Task: estimate the DFT-PBEsol result for the magnesium cadmium telluride MgCd2Te3 in P3m1.
Answer: mean electron effective mass 0.09 electron masses